Simulation summary

Within r2SCAN with HSE06 band edges, a tungsten interstitial (W_i) in Ba2WO3F4 (No. 9) (remark: further charges may be stable) is found to have a number of unpaired electrons in the +6 charge state of 0.00, a number of unpaired electrons in the +5 charge state of 1, a number of unpaired electrons in the +4 charge state of 2, a number of unpaired electrons in the +3 charge state of 3 and a number of unpaired electrons in the +1 charge state of 1.

A vacant oxygen site (Vac_O) in NaNdTiO4 (No. 129) (site 2c at 0.25 0.25 0.91) was studied in DD-RSH-CAM (remark: The perfect crystal gains by a distortion that a defect or a carrier set off in another calculation, so it is probably unstable at 0 K, and these numbers are for the undistorted form; 4f levels left out), where its (2+/+) charge transition level above the VBM equals 4.38 eV, its (2+/+) charge transition level below the CBM equals 1.62 eV, its (+/0) charge transition level above the VBM equals 4.97 eV and its (+/0) charge transition level below the CBM equals 1.03 eV.

La on Hf's site next to Zr on Hf's site in HfO2 (Pca21) was studied in HSE, where its defect magnetic moment μ in the q = 0 state equals 1 Bohr magnetons and its defect magnetic moment μ in the q = -1 state equals 0 Bohr magnetons.

A vacant calcium site (Vac_Ca) in Ca3AlN3 (No. 14) (site 4e at 0.35 0.72 0.8) was studied in r2SCAN with HSE06 band edges, where its (−/2−) charge transition level above the VBM equals 0.83 eV and its (−/2−) charge transition level below the CBM equals 2.81 eV.

Within r2SCAN+rVV10 with HSE06 band edges, a vacant selenium site (Vac_Se) in ordered Sr0.5Ca0.5Se (No. 129) (site 2c at 0.25 0.25 0.38) (remark: further charges may be stable) is found to have an emission FWHM at 300 K for electron capture in charge state +2 of 0.40 eV.

Al on Ti's site next to Nb on Ti's site in rutile TiO2 (P42/mnm) was studied in HSE (remark: sensitive to the host's soft mode), where its pair binding energy for Al_Ti^{•} + Nb_Ti^{•} → (Al_Ti-Nb_Ti)^{••} (positive means attraction) equals 0.05 eV, its pair binding energy for Al_Ti^{×} + Nb_Ti^{•} → (Al_Ti-Nb_Ti)^{•} (positive means attraction) equals 0.06 eV, its pair binding energy for Al_Ti′ + Nb_Ti^{•} → (Al_Ti-Nb_Ti)^{×} (positive means attraction) equals 0.02 eV and its pair binding energy for Al_Ti′ + Nb_Ti^{×} → (Al_Ti-Nb_Ti)′ (positive means attraction) equals 0.11 eV.

Mg on In's site in In2MoO6 (P42/mnm) was studied in r2SCAN with HSE06 band edges (remark: further charges may be stable), where its zero-phonon line (ZPL) for electron capture at q = 0 equals 1.57 eV, its relaxation energy for electron capture in charge state 0 equals 1.14 eV, its average phonon energy ⟨ħω⟩ for electron trapping at a defect of charge 0 equals 44 meV, its Huang–Rhys factor (lower bound) for electron capture in the 0 charge state equals 25.9 and its classical barrier for nonradiative electron capture in the 0 charge state equals 0.04 eV.

Within r²SCAN, a small hole polaron in wurtz-kesterite Li2ZnSnSe4 (remark: no self-trapped carrier was found) is found to have a polaron stabilization energy of 0.00 eV.

Within r²SCAN, the (11-2) face of Co3Ni7 (No. 12) (Co3Ni7-terminated, with Co3Ni7 beneath) is found to have an outward displacement of the outermost Co atoms relative to the slab centre of -0.04 Å and an outward displacement of the outermost Ni atoms relative to the slab centre of -0.04 Å.

The (100) surface of CaLaPdZn (Amm2) (ending in LaZn over CaPd and, on the other side, ending in CaPd over LaZn) was studied in r²SCAN, where its average surface energy equals 0.88 J/m2 and its mean surface stress (fxx + fyy)/2 (tension positive) equals 0.9 N/m.

Within r²SCAN, a random alloy of Si0.373Ge0.627 (Fd-3m) is found to have a mixing energy of 9.2 meV/atom, a regular solution parameter Ω of 0.039 eV per shared site, a ρ of 4.29 g/cm³ and a departure of the cell volume from Vegard's law (positive if larger) of -0.4 %.

The (0001) face of As2Te2S (No. 166) (Te-terminated, with As beneath) was studied in r2SCAN+rVV10, where its outward displacement of the outermost Te atoms relative to the slab centre equals 0.01 Å.

Within r2SCAN with HSE06 band edges, C on O's site in Au2O3 (Fdd2) (site 16b at 0.02 0.33 0.13) (remark: further charges may be stable) is found to have a number of unpaired electrons in the 0 charge state of 0.00 and a number of unpaired electrons in the -1 charge state of 1.

Within r²SCAN, a random mixed crystal of La(RhxCo1−x)2Ge2 (x = 0.75) (No. 139) is found to have a mixing energy of 0.0 meV/atom, a regular solution parameter Ω of 0.000 eV per shared site, a ρ of 8.44 g/cm³ and a departure of the cell volume from Vegard's law (positive if larger) of 0.3 %.

A sulfur-on-oxygen substitution (S_O) in β-gallium oxide (No. 12) was studied in r²SCAN (remark: S_O(+4) may not be converged; the host may rearrange around S_O(+4)), where its metastable (4+/3+) charge transition level above the VBM equals 0.70 eV.

The (210) face of ordered GaSb0.25As0.75 (No. 215) (terminated by half a layer of SbAs, with Ga beneath) was studied in r2SCAN+rVV10, where its surface energy σ equals 1.08 J/m2.